First-principles data

r2SCAN predicts that an O atom (bonded to 4 In; 2.66 Å from the defect) at an O vacancy holding one H (charge -1; as H on metal; the missing O was bonded to 3 In; nearest metals In at 1.8 Å, In at 1.9 Å, In at 2.1 Å, Ga at 3.5 Å and In at 3.7 Å) in amorphous InGaZnO_x (In/Ga/Zn molar ratio 3/1/1) (remark: such values missed their lab check; a learned potential made the glass; it may ionize in a larger cell; metals trap two of the electrons, and in HSE06 such forms are almost never as stable as charge +1) has a ¹⁷O quadrupolar coupling constant C_Q of -3.55 MHz and an electric field gradient asymmetry parameter of 0.81. HSE06 gives a Br dopant on a Se site in monoclinic As2Se3 (2-fold As-coordinated 4e site, d_avg = 2.43 Å, each μ fixed at its elemental-phase value) (remark: not checked against measurements) a defect formation energy E^f for a mid-gap Fermi level of 0.51 eV, a preferred defect charge q with the electron chemical potential at mid-gap of 1 e, a defect formation energy of the +1 charge state for EF at the valence band edge of -0.52 eV, a defect formation energy of the 0 charge state for EF at the valence band edge of 0.58 eV and a defect formation energy of the -1 charge state for EF at the valence band edge of 1.95 eV.